{"compound": "CuNi5Te8", "space_group": "I-4m2", "system": "Zn_Ni (4-fold site), 1 of 10 replaced", "method": "HISS", "density of states within about 0.4 eV of the Fermi energy [states/eV per atom]": 0.468}
{"compound": "luzonite Cu3AsS4", "system": "Ge_Cu (site 1 of 2), 1 of 12 replaced", "method": "WC", "density of states within about 0.4 eV of the Fermi energy [states/eV per atom]": 0.296}
{"compound": "BaIr2In9", "space_group": "P6/mmm", "system": "Cd_In (10-fold site), 1 of 18 replaced", "method": "HSE06 hybrid DFT", "density of states within about 0.4 eV of the Fermi energy [states/eV per atom]": 0.178}
{"compound": "skutterudite SrRu4Sb12", "system": "Ga_Sb, 1 of 24 replaced", "method": "r2SCAN+SOC", "density of states within about 0.4 eV of the Fermi energy [states/eV per atom]": 0.422}
{"compound": "Ba7Al13", "space_group": "P-3m1", "system": "In substituting for Al (11-fold site), 1 in 26", "method": "r2SCAN+SOC", "density of states within about 0.4 eV of the Fermi energy [states/eV per atom]": 0.438}
{"compound": "MnFe2Si", "space_group": "Fm-3m", "system": "Bi substituting for Si, 1 in 8", "method": "r2SCAN+rVV10", "remark": "doubtful: the run may have ended in a false, metastable or unconverged electronic or spin state", "density of states within about 0.4 eV of the Fermi energy [states/eV per atom]": 0.932, "spin polarization near E_F [%]": -22.78, "net spin magnetisation per cell [Bohr magnetons]": 47.6, "largest single-site spin moment (m_max) [Bohr magnetons]": 2.662}
{"compound": "Y6Ag4AlGa", "space_group": "I4/mmm", "method": "r2SCAN meta-GGA", "density of states within about 0.4 eV of the Fermi energy [states/eV per atom]": 0.630, "mixing energy relative to Y3Ag2Al and Y3Ag2Ga in the P4/mmm structure [meV/atom]": 3.346}
{"compound": "LaPtCu4", "space_group": "P-6m2", "system": "Co substituting for Pt, 1 in 6", "method": "r2SCAN meta-GGA", "density of states within about 0.4 eV of the Fermi energy [states/eV per atom]": 0.463}
{"compound": "TaNb2MoAs8", "space_group": "Pm", "method": "revTPSS", "density of states within about 0.4 eV of the Fermi energy [states/eV per atom]": 0.341}
{"compound": "Co2Pd5Ni4", "space_group": "P2/m", "system": "Zn_Co, 1 of 6 replaced", "method": "DFT (PBEsol)", "density of states within about 0.4 eV of the Fermi energy [states/eV per atom]": 1.274, "spin polarization near E_F [%]": -49.47, "net spin magnetisation per cell [Bohr magnetons]": 20.36, "largest single-site spin moment (m_max) [Bohr magnetons]": 1.900}
{"compound": "Mg3Y3CuGe2", "space_group": "P-62m", "system": "neutral H interstitial, 27-atom cell", "method": "rev-vdW-DF2", "density of states within about 0.4 eV of the Fermi energy [states/eV per atom]": 0.421}
{"compound": "Zr2BTe", "space_group": "P63/mmc", "system": "neutral V_Te, 32-atom simulation cell", "method": "HSE06 hybrid DFT", "density of states within about 0.4 eV of the Fermi energy [states/eV per atom]": 0.419}
{"compound": "Ta2NbW4", "space_group": "Cm", "system": "Zr_Ta (8-fold site), 1 of 8 replaced", "method": "HSE06 hybrid DFT", "density of states within about 0.4 eV of the Fermi energy [states/eV per atom]": 0.594}
{"compound": "RbKAuBr4", "space_group": "Pmmm", "method": "DFT (PBEsol)", "density of states within about 0.4 eV of the Fermi energy [states/eV per atom]": 0.291, "modulus of rigidity (Hill average) [GPa]": 6.55, "modulus of elasticity (Hill average) [GPa]": 16.63, "ω_max(Γ) of the simulation cell [cm-1]": 188.2, "mixing energy relative to K2AuBr4 and Rb2AuBr4 in the P4/mmm structure [meV/atom]": 0.633, "Poisson's ratio (Hill)": 0.269}
{"compound": "HfZr6C2N5", "space_group": "Imm2", "system": "O_N (site 4 of 5), 1 of 10 replaced", "method": "r2SCAN meta-GGA", "density of states within about 0.4 eV of the Fermi energy [states/eV per atom]": 0.266}
{"compound": "VRh3", "space_group": "Pm-3m", "system": "Cr_Rh, 1 of 24 replaced", "method": "DFT (PBEsol)", "density of states within about 0.4 eV of the Fermi energy [states/eV per atom]": 0.761, "spin polarization near E_F [%]": -0.16, "net spin magnetisation per cell [Bohr magnetons]": 1.1, "largest single-site spin moment (m_max) [Bohr magnetons]": 1.116}
{"compound": "L12 NbRu3", "system": "Cr_Nb, 1 of 8 replaced", "method": "HISS", "density of states within about 0.4 eV of the Fermi energy [states/eV per atom]": 0.764}
{"compound": "Ti3Sn", "space_group": "Pm-3m", "system": "Rh_Ti, 1 of 24 replaced", "method": "HSE06 hybrid DFT", "density of states within about 0.4 eV of the Fermi energy [states/eV per atom]": 0.890}
{"compound": "Nb2Ni", "space_group": "P4/nmm", "method": "DFT-LDA", "density of states within about 0.4 eV of the Fermi energy [states/eV per atom]": 0.926}
{"compound": "Sr2Cu", "space_group": "Pnma", "method": "HSE06 hybrid DFT", "density of states within about 0.4 eV of the Fermi energy [states/eV per atom]": 0.668}
{"compound": "Ca3IrSn3", "space_group": "P-1", "method": "r2SCAN+D3(BJ)", "density of states within about 0.4 eV of the Fermi energy [states/eV per atom]": 0.406}
{"compound": "CsCl-type PdCu", "system": "Ta_Cu, 1 of 16 replaced", "method": "HSEsol", "density of states within about 0.4 eV of the Fermi energy [states/eV per atom]": 0.198}
{"compound": "Pt3Al4", "space_group": "C2/m", "method": "GAM", "density of states within about 0.4 eV of the Fermi energy [states/eV per atom]": 0.323}
{"compound": "Ti3VO6", "space_group": "Pm", "system": "neutral O vacancy (site 5 of 6), 30-atom cell", "method": "r2SCAN meta-GGA", "density of states within about 0.4 eV of the Fermi energy [states/eV per atom]": 0.330, "spin polarization near E_F [%]": -19.62, "net spin magnetisation per cell [Bohr magnetons]": 1.293, "largest single-site spin moment (m_max) [Bohr magnetons]": 1.523}
{"compound": "Zr2V3Pt", "space_group": "P63/mmc", "method": "HSE06 hybrid DFT", "density of states within about 0.4 eV of the Fermi energy [states/eV per atom]": 0.592}
{"compound": "ScZrN2", "space_group": "R-3m", "method": "HISS", "density of states within about 0.4 eV of the Fermi energy [states/eV per atom]": 0.177}
{"compound": "CrIr2Rh", "space_group": "Ama2", "system": "Ru_Rh, 1 of 8 replaced", "method": "DFT (PBEsol)", "density of states within about 0.4 eV of the Fermi energy [states/eV per atom]": 0.888, "net spin magnetisation per cell [Bohr magnetons]": 0.004, "largest single-site spin moment (m_max) [Bohr magnetons]": 0.001}
{"compound": "Hf2Pt9Ga", "space_group": "P4/mmm", "system": "neutral V_Pt (site 1 of 4), 24-atom simulation cell", "method": "rev-vdW-DF2", "density of states within about 0.4 eV of the Fermi energy [states/eV per atom]": 0.398}
{"compound": "V3Ag2SbS6", "space_group": "P-62m", "system": "neutral Sb_Ag, 36-atom simulation cell", "method": "r2SCAN+D3(BJ)-ATM", "density of states within about 0.4 eV of the Fermi energy [states/eV per atom]": 0.382}
{"compound": "IrPt2CuAl8", "space_group": "C222", "system": "neutral V_Pt (next to 8 Al and 2 Cu), 36-atom simulation cell", "method": "r2SCAN meta-GGA", "density of states within about 0.4 eV of the Fermi energy [states/eV per atom]": 0.379}
{"compound": "Ca5Au2", "space_group": "P-1", "method": "rMS-RPBEl", "density of states within about 0.4 eV of the Fermi energy [states/eV per atom]": 0.781}
{"compound": "La2Pt2SbP", "space_group": "P3m1", "system": "neutral V_Sb, 24-atom simulation cell", "method": "optB88-vdW", "density of states within about 0.4 eV of the Fermi energy [states/eV per atom]": 0.482}